Computed values

- RhLaAs₂ (space group #166): r²SCAN mean Bader basin volume (La) 21.4 Å³, mean Bader basin volume (Rh) 18.2 Å³, mean Bader basin volume (As) 21.5 Å³
- MnCa₂O₄ (space group #139): r²SCAN+U electrons per atom (filled shells, Mn 3d) 4.8, band centre from the valence band top (filled shells, Mn 3d) -4.08 eV, electrons per atom (filled shells, O 2p) 5.2, band centre from the valence band top (filled shells, O 2p) -2.17 eV
- KIrP₂O₈ (space group #12): HSE calculated band gap 1.55 eV
- ZnGdFrTe₃ (space group #63): r²SCAN+rVV10 hole mass (along a) 0.21 m_e, hole mass (along c) 1.7 m_e, hole mass (along b) 3.1 m_e
- Ba2Cu2RhO6 (space group C2/m): r²SCAN+U electrons per atom (filled shells, Ba 5p) 5.9, band centre from the valence band top (filled shells, Ba 5p) -11.79 eV, electrons per atom (filled shells, Cu 3d) 9.3, band centre from the valence band top (filled shells, Cu 3d) -3.96 eV, electrons per atom (filled shells, Rh 4d) 6.9, band centre from the valence band top (filled shells, Rh 4d) -3.69 eV
- Li₂NaCs₂I₅ (space group #12): r²SCAN r2SCAN gap without the coupling 4.68 eV
- ordered YMg₀.₂Zn₀.₈ (space group #123): r²SCAN wavelength (dip in reflectance) 400 nm, reflectance (dip in reflectance) 47 %
- HfMnF₆ (space group #12): r²SCAN+U+rVV10 nearest neighbours (Hf–F) 2.00 Å, nearest neighbours (Mn–F) 2.06 Å